Computed values

We ran optB86b-vdW on r2SCAN geometries on Pd impurity in ZrC (space group Fm3̄m, No. 225) (rich limits from the elemental reference phases or the onset of spontaneous vacancy formation, neglecting secondary compound phases) (remark: the same calculation in r2SCAN missed its lab check) and found that its activation energy for C-vacancy-mediated diffusion at equilibrium under Zr-rich conditions, referenced to the most stable site is 3.01 eV and its Q (V_C mechanism, equilibrium, C-rich, from the most stable site) is 4.28 eV. We ran PBEsol on r2SCAN geometries on Fe impurity in HfC (space group Fm3̄m, No. 225) (rich limits from the elemental reference phases or the onset of spontaneous vacancy formation, neglecting secondary compound phases) (remark: the same calculation in r2SCAN missed its lab check) and found that its activation energy for C-vacancy-mediated diffusion at equilibrium under Hf-rich conditions, referenced to the most stable site is 2.43 eV and its Q (V_C mechanism, equilibrium, C-rich, from the most stable site) is 6.08 eV.